- vanadium chromium gallium carbide VCrGaC (P3m1), P3m1 order with 33% unlike pairs: OFR2 (remark: doubtful: it includes the strain energy of another functional's geometry) ΔE vs. P63mc order 1.159 meV atom⁻¹